Calculated properties

[r2SCAN+rVV10] Bi2O3/Al2O3-doped TeO2 glass (7.3 mol% Bi2O3 and 4.5 mol% Al2O3) (remark: a learned potential made the glass): electronic contribution to the dielectric constant = 4.54, ε_static = 27.1